Relaxed structures from a DFT study of these cases:
- C on N's site with added H near the interface of Al2O3 on GaN(0001)
- C on N's site near the interface of Al2O3 on GaN(0001)

They can include metastable forms and reference structures, such as a clean host or a free molecule. Learned potentials proposed many of the starting structures, and made any amorphous part.

A periodic cell (Al52CGa75H5N74O79), relaxed in HSE06:
286
Lattice="11.4785 0 0 -0.4415 11.47 0 -0.3313 -0.3754 23.6772" pbc="T T T"
N 7.862 5.502 0.037
N 0.797 10.097 0.035
N 8.742 2.462 0.114
N 2.526 4.009 0.084
N 10.958 4.79 0.125
N 6.541 0.179 0.238
N 0.339 1.694 0.197
N 4.753 6.271 0.161
N 6.964 8.561 0.151
N 3.909 9.372 0.187
N 1.687 7.068 0.252
N 10.049 7.839 0.281
N 9.159 10.896 0.278
Ga 5.163 1.491 0.681
Ga 2.161 2.199 0.71
Ga 7.356 3.743 0.678
Ga 2.548 10.633 0.747
Ga 10.476 3.014 0.774
Ga 4.315 4.475 0.75
Ga 1.228 5.249 0.805
Ga 9.578 6.011 0.798
Ga 6.558 6.757 0.771
Ga 3.485 7.579 0.817
Ga 0.345 8.364 0.83
Ga 5.671 9.835 0.831
Ga 10.968 11.344 0.801
Ga 8.303 0.736 0.855
Ga 8.689 9.09 0.881
N 5.186 1.449 2.67
N 2.114 2.206 2.677
N 10.501 2.977 2.723
N 7.396 3.735 2.678
N 4.309 4.496 2.711
N 1.229 5.268 2.742
N 9.611 6.022 2.746
N 6.532 6.793 2.73
N 2.542 10.628 2.708
N 10.953 11.381 2.741
N 8.288 0.698 2.78
N 3.44 7.569 2.752
N 0.353 8.337 2.762
N 8.723 9.097 2.802
N 5.65 9.861 2.764
Ga 3.433 0.941 3.349
Ga 5.64 3.222 3.339
Ga 6.508 0.191 3.374
Ga 0.354 1.704 3.363
Ga 8.725 2.49 3.377
Ga 2.551 3.982 3.362
Ga 10.94 4.756 3.384
Ga 7.841 5.505 3.363
Ga 4.764 6.278 3.359
Ga 1.674 7.051 3.39
Ga 10.057 7.809 3.387
Ga 6.957 8.574 3.408
Ga 3.87 9.363 3.375
Ga 0.796 10.118 3.401
Ga 9.178 10.889 3.402
N 6.515 0.186 5.323
N 3.424 0.938 5.309
N 0.346 1.697 5.319
N 8.735 2.472 5.333
N 5.64 3.226 5.301
N 2.543 3.984 5.316
N 10.937 4.752 5.331
N 7.847 5.519 5.316
N 4.76 6.29 5.31
N 1.663 7.046 5.33
N 10.056 7.81 5.333
N 3.867 9.363 5.323
N 0.783 10.111 5.34
N 9.178 10.885 5.348
N 6.963 8.593 5.35
Ga 4.313 4.503 5.934
Ga 3.429 7.57 5.949
Ga 11.387 -0.083 5.99
Ga 8.282 0.682 5.972
Ga 5.185 1.45 5.958
Ga 2.103 2.204 5.977
Ga 10.506 2.969 5.978
Ga 7.402 3.741 5.959
Ga 1.222 5.262 5.979
Ga 9.612 6.027 5.969
Ga 6.529 6.799 5.953
Ga 0.341 8.323 5.981
Ga 8.744 9.093 5.978
Ga 5.632 9.875 5.969
Ga 2.542 10.63 5.978
N -0.086 -0.096 7.942
N 8.277 0.67 7.93
N 5.171 1.452 7.91
N 2.095 2.198 7.939
N 10.51 2.956 7.936
N 7.404 3.742 7.912
N 4.312 4.515 7.884
N 1.21 5.25 7.927
N 9.609 6.022 7.919
N 6.543 6.818 7.898
N 3.429 7.578 7.883
N 0.334 8.319 7.915
N 8.758 9.093 7.927
N 5.631 9.892 7.921
N 2.529 10.628 7.929
Ga 8.734 2.455 8.537
Ga 5.626 3.234 8.517
Ga 2.556 3.99 8.543
Ga 4.766 6.314 8.483
Ga 6.975 8.621 8.523
Ga 3.86 9.358 8.539
Ga 6.498 0.209 8.589
Ga 3.418 0.928 8.585
Ga 0.338 1.668 8.61
Ga 10.915 4.752 8.584
Ga 7.846 5.533 8.556
Ga 1.662 7.052 8.604
Ga 10.069 7.793 8.588
Ga 0.779 10.076 8.607
Ga 9.186 10.88 8.579
N 4.813 6.337 10.418
N 8.73 2.452 10.475
N 5.622 3.25 10.459
N 2.602 3.951 10.504
N 7.82 5.529 10.522
N 10.036 7.766 10.544
N 6.984 8.674 10.459
N 3.872 9.382 10.491
N 9.198 10.893 10.53
N 6.457 0.268 10.566
N 3.395 0.915 10.555
N 0.324 1.635 10.601
N 10.866 4.724 10.563
C 1.681 7.02 10.58
N 0.78 10.047 10.568
Ga 7.396 3.72 11.034
Ga 4.363 4.578 11.045
Ga 1.227 5.218 11.032
Ga 3.459 7.567 10.991
Ga 10.469 2.927 11.127
Ga 6.533 6.871 11.069
Ga 8.766 9.114 11.097
Ga 5.63 9.917 11.082
Ga 8.274 0.681 11.178
Ga 5.094 1.551 11.213
Ga 2.097 2.204 11.153
Ga 0.337 8.225 11.237
Ga 2.524 10.592 11.188
Ga 9.548 6.02 11.261
Ga -0.521 11.278 11.28
H 8.347 0.66 12.72
O 6.595 7.366 12.849
O 7.337 3.335 12.869
O 4.875 4.854 12.858
O 1.104 4.955 12.884
O 9.072 8.967 12.933
O 5.33 9.908 12.908
O 4.621 2.128 13.044
O 1.834 2.375 12.997
O 3.827 7.469 12.979
O 10.418 2.961 13.082
O 9.043 6.121 13.139
O -0.237 10.713 13.083
O 2.58 10.777 13.097
O 0.213 7.852 13.227
H 3.099 7.934 13.415
Al 5.68 3.411 13.707
Al 8.172 7.657 13.671
Al 0.56 3.486 13.776
Al 8.769 2.879 13.864
Al 0.786 6.329 13.939
Al 5.386 8.319 13.874
Al 4.166 10.791 13.967
Al 4.042 5.797 14.128
Al 10.586 9.21 14.053
Al 3.016 2.415 14.346
Al 1.136 11.172 14.279
O 8.654 1.336 14.769
O 2.392 6.259 14.787
O -0.321 5.236 14.87
Al 9.322 5.72 14.927
O 6.977 8.594 14.879
O 5.553 0.427 14.956
O 4.084 3.95 14.959
O 4.236 9.331 14.993
O 0.425 0.814 15.134
O 5.106 6.815 15.082
O 9.609 7.617 15.122
O 3.097 0.786 15.173
O 6.567 2.986 15.239
O 8.935 3.998 15.168
O 0.741 9.681 15.245
O 9.464 10.247 15.214
O 1.464 3.126 15.306
Al 10.162 0.503 15.367
Al 7.021 1.156 15.564
O 7.521 5.921 15.667
Al 7.995 9.617 15.944
Al 6.522 7.299 16.17
Al 7.45 4.206 16.3
Al 4.51 0.839 16.46
O 7.267 11.07 16.534
Al 0.69 1.995 16.583
Al 2.357 6.51 16.55
Al 4.349 4.04 16.737
Al -0.19 5.072 16.655
Al 4.058 9.137 16.701
O 10.378 1.441 16.828
O 2.552 8.229 16.872
Al 0.968 9.155 16.898
O 9.693 5.812 16.971
O 0.698 6.498 16.97
Al 9.626 7.6 17.043
O 7.971 8.264 17.104
O 6.155 1.404 17.172
O 3.853 2.412 17.204
O 5.929 4.55 17.397
O 3.223 5.262 17.438
O 5.322 8.037 17.366
O 10.761 8.921 17.432
O 3.976 10.759 17.437
O 0.021 3.549 17.479
O 8.51 3.798 17.77
Al 7.167 0.348 18.05
Al 9.588 2.449 18
O 1.563 1.408 18.087
O 1.555 9.883 18.481
O 8.515 1.176 18.722
Al 9.058 5.344 18.699
Al 3.286 2.326 18.895
O 9.707 7.223 18.994
Al 5.069 7.685 19.089
Al 10.283 9.325 19.119
Al 1.544 0.004 19.208
Al 5.889 4.643 19.23
O 5.914 10.796 19.234
O 2.138 3.683 19.33
O -0.621 11.044 19.306
Al 0.318 3.48 19.372
O 10.719 4.964 19.418
Al 2.93 5.326 19.392
O 4.648 6.021 19.447
O 3.745 8.833 19.407
O 8.691 10.13 19.367
Al 4.095 10.673 19.352
O 10.576 2.204 19.486
O 1.685 6.656 19.479
O 3.408 0.627 19.58
Al 1.942 8.463 19.649
Al 9.866 0.514 19.678
O 4.79 3.276 19.654
O 7.543 5.201 19.711
Al -0.19 6.671 19.799
O 6.499 8.109 19.946
Al 7.119 9.697 19.871
O 0.117 8.511 20.072
O 1.589 -0.261 21.132
O 6.734 2.11 21.34
O 0.544 3.638 21.301
O 3.048 5.13 21.307
O 3.977 10.636 21.314
O 9.318 0.641 21.406
O 5.807 4.775 21.515
O 10.777 6.317 21.539
O 2.042 8.674 21.465
O 3.411 2.29 21.57
Al 5.231 2.943 21.554
O 8.971 3.862 21.585
O 7.246 9.767 21.638
Al 3.17 0.47 21.686
Al 7.607 5.133 21.659
O 8.02 6.927 21.726
O 4.826 7.654 21.737
O 10.034 9.272 21.736
Al 0.482 9.611 21.767
Al 8.343 2.144 21.907
Al 2.239 3.642 21.875
Al 10.614 4.523 21.923
Al 6.634 8.078 21.895
Al 4.481 5.902 21.976
Al 3.665 9.02 22.012
Al 9.632 7.531 22.133
Al 8.77 10.486 22.138
H 6.246 -0.227 22.896
H -0.013 1.299 22.855
H 1.352 6.716 22.911
N 3.096 0.517 23.658
N 5.263 2.871 23.654

A periodic cell (Al52CGa75H5N74O79, charge +5, net moment 1 μB), relaxed in HSE06:
286
Lattice="11.4785 0 0 -0.4415 11.47 0 -0.3313 -0.3754 23.6772" pbc="T T T"
N 2.534 4.002 0.039
N 7.881 5.505 0.049
N 0.808 10.091 0.05
N 8.755 2.474 0.114
N 6.555 0.179 0.228
N 0.345 1.699 0.187
N 10.967 4.793 0.174
N 4.77 6.271 0.194
N 6.982 8.56 0.155
N 3.925 9.361 0.208
N 1.701 7.066 0.261
N 10.064 7.842 0.274
N 9.175 10.912 0.256
Ga 5.171 1.487 0.661
Ga 2.168 2.201 0.678
Ga 7.363 3.751 0.674
Ga 4.314 4.469 0.728
Ga 2.559 10.632 0.735
Ga 8.313 0.741 0.833
Ga 10.486 3.01 0.782
Ga 1.255 5.248 0.799
Ga 9.584 6.03 0.808
Ga 6.573 6.764 0.776
Ga 3.493 7.577 0.828
Ga 0.355 8.362 0.829
Ga 5.688 9.838 0.819
Ga 10.978 11.35 0.784
Ga 8.705 9.107 0.857
N 5.199 1.457 2.653
N 2.122 2.215 2.657
N 10.511 2.989 2.728
N 7.407 3.75 2.674
N 4.318 4.497 2.696
N 6.548 6.8 2.735
N 2.554 10.634 2.702
N 10.962 11.394 2.732
N 8.3 0.71 2.764
N 1.246 5.277 2.751
N 9.621 6.037 2.753
N 3.449 7.569 2.773
N 0.367 8.339 2.777
N 8.736 9.111 2.788
N 5.667 9.868 2.755
Ga 6.526 0.197 3.349
Ga 3.448 0.95 3.317
Ga 0.367 1.712 3.347
Ga 5.658 3.226 3.321
Ga 2.569 3.978 3.34
Ga 4.788 6.271 3.342
Ga 3.892 9.372 3.346
Ga 8.738 2.497 3.363
Ga 10.95 4.767 3.369
Ga 7.862 5.512 3.368
Ga 1.686 7.053 3.394
Ga 10.062 7.82 3.375
Ga 6.979 8.581 3.396
Ga 0.806 10.132 3.375
Ga 9.191 10.898 3.381
N 6.526 0.198 5.296
N 3.44 0.957 5.278
N 0.351 1.726 5.313
N 8.74 2.493 5.318
N 5.654 3.248 5.284
N 2.559 3.994 5.303
N 10.939 4.778 5.328
N 7.87 5.54 5.323
N 4.786 6.293 5.303
N 10.053 7.828 5.33
N 6.974 8.601 5.341
N 3.889 9.376 5.3
N 0.786 10.142 5.328
N 9.184 10.898 5.334
N 1.674 7.059 5.392
Ga 8.286 0.705 5.932
Ga 5.203 1.469 5.915
Ga 2.12 2.215 5.938
Ga 7.411 3.766 5.942
Ga 4.326 4.512 5.918
Ga 1.222 5.228 5.924
Ga 6.55 6.813 5.949
Ga 3.492 7.591 5.878
Ga 0.312 8.373 5.912
Ga 5.654 9.893 5.937
Ga 2.563 10.65 5.914
Ga 11.379 -0.048 5.954
Ga 10.499 2.999 5.951
Ga 9.622 6.054 5.982
Ga 8.741 9.112 5.963
N -0.098 -0.052 7.933
N 8.28 0.698 7.888
N 5.196 1.476 7.864
N 2.116 2.227 7.908
N 10.503 3.021 7.919
N 7.415 3.782 7.897
N 4.312 4.532 7.876
N 6.549 6.833 7.908
N 3.464 7.591 7.886
N 0.333 8.355 7.923
N 8.759 9.106 7.924
N 5.644 9.899 7.893
N 2.555 10.641 7.862
N 1.219 5.258 7.96
N 9.633 6.074 7.954
Ga 1.678 7.068 8.081
Ga 6.512 0.221 8.53
Ga 3.452 0.94 8.497
Ga 0.343 1.751 8.505
Ga 8.724 2.479 8.499
Ga 5.645 3.254 8.479
Ga 2.584 3.993 8.549
Ga 4.795 6.298 8.483
Ga 6.974 8.634 8.517
Ga 3.882 9.397 8.49
Ga 0.813 10.139 8.493
Ga 9.147 10.897 8.518
Ga 10.907 4.791 8.618
Ga 7.864 5.559 8.563
Ga 10.06 7.841 8.626
N 3.459 0.884 10.449
N 8.694 2.462 10.431
N 5.631 3.271 10.419
N 4.779 6.324 10.437
N 3.843 9.37 10.445
N 0.808 10.19 10.449
N 6.467 0.249 10.494
N 0.331 1.771 10.529
N 2.618 3.92 10.522
N 7.85 5.573 10.542
N 6.941 8.678 10.464
N 9.152 10.904 10.505
N 10.866 4.771 10.612
N 10.042 7.87 10.606
Ga -0.129 -0.016 10.868
Ga 7.392 3.754 11.017
Ga 3.51 7.606 10.989
Ga 5.154 1.535 11.101
Ga 2.174 2.127 11.055
Ga 10.38 2.966 11.121
Ga 4.375 4.548 11.061
Ga 6.53 6.876 11.078
Ga 5.61 9.939 11.072
Ga 2.561 10.624 11.145
Ga 8.233 0.716 11.177
Ga 8.652 9.153 11.183
Ga 1.17 4.881 11.326
Ga 9.573 6.083 11.329
C 1.733 6.778 11.519
Ga -0.058 8.858 11.478
O 0.95 7.427 12.244
H 8.227 0.595 12.715
O 7.283 3.342 12.826
O 2.019 1.769 12.888
O 4.714 1.996 12.921
O 4.784 4.784 12.918
O 6.552 7.314 12.872
O 5.32 9.94 12.895
O 10.254 2.631 13.004
O 0.984 4.093 12.992
O 3.793 7.507 13.02
O 8.965 8.903 13.009
O -0.163 9.963 12.974
O 2.577 10.563 13.043
O 9.165 6.138 13.188
H 3.09 8.032 13.434
Al 0.476 2.331 13.622
Al 5.655 3.335 13.729
Al 8.116 7.537 13.763
Al 8.652 2.872 13.892
Al 5.437 8.39 13.902
Al 4.115 5.947 14.045
Al 4.135 10.785 14.001
Al 3.293 2.018 14.132
Al 1.118 10.886 14.174
Al 10.345 9.213 14.346
O 0.174 0.686 14.357
Al 1.239 4.636 14.599
O 8.581 1.34 14.832
O 2.537 5.798 14.882
O 6.98 8.596 14.892
O 5.431 0.539 14.969
O 4.135 3.441 14.963
Al 9.542 5.736 14.977
O 4.327 9.365 15.019
O 3.012 0.518 15.125
O 8.99 4.054 15.1
O 5.115 6.847 15.098
O 1.35 2.908 15.182
O 6.687 2.999 15.183
O 9.674 7.683 15.16
Al 10.124 0.585 15.275
O -0.193 5.276 15.259
O 0.577 9.566 15.296
O 9.346 10.345 15.316
Al 6.942 1.183 15.601
O 7.565 6.001 15.584
Al 7.873 9.669 16.002
Al 7.504 4.27 16.223
Al 6.516 7.302 16.201
Al 4.452 0.804 16.55
O 7.056 11.069 16.526
O 10.609 1.619 16.626
Al 2.43 6.488 16.576
Al 4.329 3.89 16.718
O 2.643 8.206 16.702
Al 4.101 9.144 16.726
Al 0.841 2.207 16.808
Al 0.908 8.852 16.931
O 9.631 5.921 17.019
Al -0.182 5.322 17.065
O 0.753 6.812 17.091
O 7.899 8.307 17.133
O 6.092 1.475 17.202
Al 9.537 7.686 17.156
O 3.739 2.326 17.296
O 5.923 4.518 17.305
O 3.186 5.148 17.443
O 5.328 8.017 17.391
O 0.415 3.746 17.538
O 10.669 8.98 17.486
O 4.005 10.738 17.491
O 8.57 3.82 17.697
Al 9.574 2.413 17.876
Al 7.09 0.38 18.063
O 1.557 1.361 18.164
O 8.588 1.106 18.532
O 1.548 9.752 18.459
Al 9.024 5.375 18.718
Al 3.365 2.295 19.054
Al 5.899 4.626 19.148
O 9.666 7.26 19.074
Al 5.089 7.665 19.115
Al 1.577 -0.093 19.201
O 10.8 5.057 19.202
Al 10.285 9.35 19.194
O 10.571 2.26 19.345
O 5.926 10.832 19.285
O -0.602 11.056 19.334
Al 0.355 3.508 19.414
Al 2.962 5.304 19.436
O 4.674 5.988 19.405
O 3.761 8.802 19.43
O 8.699 10.166 19.415
Al 4.126 10.629 19.412
O 2.197 3.63 19.509
O 1.708 6.622 19.52
Al 9.884 0.533 19.646
O 3.428 0.559 19.61
O 4.858 3.256 19.65
O 7.528 5.178 19.685
Al 1.966 8.426 19.694
Al -0.183 6.704 19.837
Al 7.126 9.715 19.893
O 6.517 8.122 19.954
O 0.134 8.499 20.114
O 1.622 -0.316 21.135
O 6.761 2.1 21.33
O 0.494 3.662 21.294
O 3.083 5.143 21.333
O 4.009 10.599 21.349
O 9.339 0.681 21.37
O 3.444 2.266 21.529
O 10.745 6.271 21.523
O 2.058 8.63 21.506
Al 5.271 2.946 21.557
O 8.984 3.877 21.573
O 5.822 4.767 21.555
Al 3.193 0.435 21.677
Al 7.604 5.132 21.655
O 8.017 6.913 21.727
O 4.849 7.633 21.745
O 10.042 9.269 21.731
O 7.253 9.774 21.659
Al 2.247 3.633 21.791
Al 0.503 9.586 21.784
Al 8.362 2.156 21.903
Al 6.647 8.079 21.889
Al 10.602 4.519 22.002
Al 4.509 5.893 22.011
Al 3.683 8.988 22.029
Al 9.627 7.527 22.116
Al 8.787 10.506 22.103
H -0.02 1.305 22.846
H 6.257 -0.234 22.885
H 1.385 6.722 22.919
N 5.279 2.867 23.65
N 3.108 0.513 23.651

A periodic cell (Al52CGa75H4N74O79, charge +3), relaxed in r2SCAN:
285
Lattice="11.4785 0 0 -0.4415 11.47 0 -0.3313 -0.3754 23.6772" pbc="T T T"
N 2.535 4.005 0.036
N 7.881 5.506 0.047
N 0.804 10.092 0.043
N 8.758 2.472 0.11
N 6.555 0.181 0.225
N 0.347 1.698 0.183
N 10.966 4.792 0.175
N 4.766 6.274 0.197
N 6.979 8.562 0.15
N 3.922 9.366 0.21
N 1.699 7.066 0.258
N 10.06 7.842 0.282
N 9.171 10.91 0.26
Ga 5.176 1.487 0.662
Ga 2.171 2.202 0.679
Ga 7.371 3.749 0.678
Ga 4.319 4.468 0.732
Ga 2.558 10.635 0.737
Ga 8.314 0.742 0.839
Ga 10.488 3.007 0.785
Ga 1.256 5.245 0.8
Ga 9.584 6.023 0.817
Ga 6.576 6.762 0.778
Ga 3.494 7.578 0.831
Ga 0.355 8.36 0.831
Ga 5.691 9.839 0.821
Ga 10.977 11.348 0.785
Ga 8.701 9.104 0.867
N 5.204 1.456 2.653
N 2.126 2.215 2.657
N 10.516 2.985 2.731
N 7.414 3.746 2.677
N 4.322 4.496 2.7
N 6.554 6.8 2.737
N 2.557 10.637 2.703
N 10.966 11.392 2.732
N 8.305 0.708 2.769
N 1.249 5.276 2.752
N 9.627 6.033 2.762
N 3.452 7.571 2.773
N 0.37 8.339 2.777
N 8.74 9.108 2.795
N 5.672 9.868 2.757
Ga 6.526 0.199 3.347
Ga 3.451 0.955 3.316
Ga 0.371 1.713 3.345
Ga 5.658 3.228 3.317
Ga 2.571 3.982 3.339
Ga 4.788 6.275 3.336
Ga 3.894 9.376 3.341
Ga 8.739 2.498 3.362
Ga 10.954 4.765 3.371
Ga 7.859 5.513 3.364
Ga 1.689 7.055 3.389
Ga 10.065 7.82 3.375
Ga 6.976 8.582 3.395
Ga 0.81 10.133 3.374
Ga 9.192 10.899 3.38
N 6.537 0.196 5.302
N 3.446 0.956 5.283
N 0.361 1.72 5.314
N 8.754 2.489 5.324
N 5.663 3.246 5.286
N 2.565 3.991 5.309
N 10.951 4.771 5.338
N 7.879 5.536 5.324
N 4.793 6.292 5.301
N 10.067 7.825 5.337
N 6.984 8.599 5.347
N 3.897 9.376 5.299
N 0.798 10.136 5.332
N 9.196 10.894 5.336
N 1.683 7.056 5.384
Ga 8.302 0.699 5.933
Ga 5.213 1.467 5.913
Ga 2.126 2.211 5.946
Ga 7.424 3.759 5.938
Ga 4.335 4.51 5.915
Ga 1.235 5.233 5.93
Ga 6.558 6.807 5.945
Ga 3.498 7.589 5.877
Ga 0.33 8.365 5.919
Ga 5.662 9.889 5.936
Ga 2.575 10.646 5.918
Ga -0.086 -0.054 5.957
Ga 10.515 2.989 5.961
Ga 9.633 6.048 5.979
Ga 8.754 9.109 5.963
N -0.079 -0.062 7.932
N 8.304 0.689 7.894
N 5.208 1.473 7.866
N 2.121 2.217 7.921
N 10.525 3.006 7.937
N 7.432 3.774 7.896
N 4.321 4.528 7.872
N 6.561 6.825 7.902
N 3.479 7.591 7.875
N 0.353 8.352 7.934
N 8.78 9.104 7.929
N 5.655 9.892 7.896
N 2.572 10.636 7.867
N 1.236 5.257 7.972
N 9.65 6.065 7.953
Ga 1.701 7.068 8.13
Ga 6.53 0.216 8.522
Ga 3.465 0.934 8.504
Ga 0.354 1.723 8.547
Ga 8.74 2.472 8.506
Ga 5.657 3.255 8.474
Ga 4.8 6.3 8.49
Ga 6.992 8.625 8.506
Ga 3.892 9.384 8.511
Ga 0.83 10.14 8.512
Ga 9.18 10.895 8.539
Ga 2.598 3.984 8.556
Ga 10.925 4.784 8.624
Ga 7.878 5.553 8.558
Ga 10.078 7.833 8.625
N 8.712 2.455 10.44
N 5.648 3.275 10.411
N 4.785 6.323 10.421
N 6.494 0.249 10.483
N 3.475 0.884 10.456
N 2.632 3.908 10.526
N 7.877 5.565 10.533
N 6.968 8.661 10.451
N 3.87 9.369 10.459
N 0.849 10.179 10.46
N 9.184 10.898 10.523
N 0.341 1.729 10.579
N 10.893 4.765 10.615
N 10.067 7.859 10.605
Ga -0.099 -0.066 11.037
Ga 7.407 3.753 11.014
Ga 5.641 9.929 11.04
Ga 5.178 1.535 11.083
Ga 2.187 2.12 11.08
Ga 10.401 2.958 11.133
Ga 4.388 4.556 11.061
Ga 6.536 6.855 11.067
Ga 3.554 7.62 11.137
Ga 8.256 0.704 11.182
Ga 8.675 9.143 11.168
Ga 2.597 10.62 11.166
Ga 1.204 4.896 11.335
Ga 9.595 6.071 11.331
Ga -0.011 8.833 11.471
C 1.752 6.789 11.581
O 0.908 7.4 12.294
H 8.228 0.58 12.714
O 7.279 3.371 12.829
O 2.029 1.766 12.923
O 4.747 2 12.888
O 4.745 4.766 12.926
O 6.627 7.27 12.853
O 5.424 9.926 12.87
O -0.171 10.071 12.909
O 10.237 2.631 13.017
O 0.961 4.082 12.976
O 3.937 7.507 12.96
O 9.006 8.914 12.998
O 2.635 10.677 13.086
O 9.193 6.128 13.193
Al 0.47 2.345 13.64
Al 5.633 3.367 13.722
Al 8.149 7.548 13.748
Al 5.399 8.304 13.83
Al 8.636 2.879 13.896
Al 4.064 6.049 13.944
Al 4.24 10.704 13.941
Al 3.364 1.937 14.118
Al 1.152 10.964 14.228
Al 10.35 9.258 14.325
O 0.139 0.702 14.364
Al 1.222 4.651 14.575
O 8.524 1.336 14.826
O 5.305 0.574 14.941
O 2.53 5.789 14.851
O 6.976 8.56 14.859
O 4.12 3.359 14.975
Al 9.533 5.727 14.98
O 4.424 9.366 15.024
O 8.989 4.04 15.122
O 5.102 6.789 15.104
O 1.255 2.956 15.199
O 6.665 3.007 15.175
O -0.202 5.309 15.244
O 9.671 7.701 15.152
O 2.856 0.598 15.258
Al 10.082 0.602 15.269
O 0.552 9.588 15.263
O 9.312 10.356 15.306
Al 6.861 1.188 15.574
O 7.574 5.987 15.608
Al 7.826 9.666 15.966
Al 7.48 4.265 16.229
Al 6.491 7.287 16.173
Al 2.45 6.514 16.515
O 6.969 11.054 16.479
Al 4.334 0.82 16.564
O 10.562 1.631 16.622
Al 4.288 3.896 16.702
O 2.643 8.238 16.657
Al 4.113 9.154 16.703
Al 0.811 2.211 16.797
Al 0.904 8.858 16.909
Al -0.165 5.341 17.044
O 9.645 5.935 17.032
O 0.772 6.831 17.07
Al 9.523 7.705 17.122
O 7.882 8.32 17.12
O 6.027 1.473 17.181
O 5.896 4.508 17.302
O 3.695 2.358 17.354
O 3.162 5.172 17.428
O 5.32 8.013 17.383
O 10.666 8.986 17.474
O 3.971 10.74 17.485
O 0.383 3.755 17.551
O 8.54 3.832 17.708
Al 9.536 2.418 17.874
Al 7.041 0.374 18.029
O 1.483 1.343 18.153
O 8.546 1.094 18.501
O 1.536 9.755 18.45
Al 9.016 5.389 18.72
Al 3.396 2.321 19.123
Al 5.896 4.632 19.141
O 9.658 7.291 19.082
Al 5.079 7.661 19.104
Al 1.544 -0.09 19.191
O 10.775 5.061 19.238
Al 10.253 9.325 19.19
O 10.528 2.259 19.347
O 5.898 10.831 19.269
O -0.631 11.037 19.342
Al 0.332 3.501 19.414
Al 2.939 5.319 19.42
O 4.659 5.985 19.396
O 3.746 8.795 19.418
O 8.667 10.162 19.376
Al 4.098 10.626 19.4
O 2.186 3.64 19.505
O 1.684 6.625 19.521
Al 9.849 0.519 19.625
O 3.408 0.562 19.598
O 4.887 3.256 19.677
O 7.516 5.199 19.685
Al 1.951 8.43 19.69
Al -0.198 6.71 19.854
O 6.507 8.118 19.946
Al 7.103 9.718 19.882
O 0.126 8.507 20.117
O 1.606 -0.31 21.131
O 6.764 2.089 21.327
O 0.482 3.651 21.295
O 3.069 5.153 21.328
O 3.996 10.598 21.338
O 9.324 0.672 21.357
O 3.429 2.271 21.497
O 10.744 6.28 21.541
O 2.053 8.633 21.502
Al 5.284 2.95 21.582
O 8.977 3.881 21.568
O 5.817 4.778 21.566
O 7.236 9.784 21.648
Al 3.179 0.436 21.68
Al 7.598 5.142 21.675
O 8.013 6.923 21.722
O 4.839 7.637 21.739
O 10.019 9.271 21.722
Al 2.235 3.642 21.799
Al 0.489 9.587 21.783
Al 8.365 2.153 21.906
Al 6.638 8.085 21.893
Al 10.595 4.52 22.008
Al 4.496 5.898 22.022
Al 3.675 8.99 22.04
Al 9.619 7.531 22.133
Al 8.771 10.509 22.114
H -0.017 1.304 22.839
H 6.262 -0.23 22.881
H 1.384 6.722 22.915
N 3.107 0.517 23.643
N 5.278 2.868 23.642
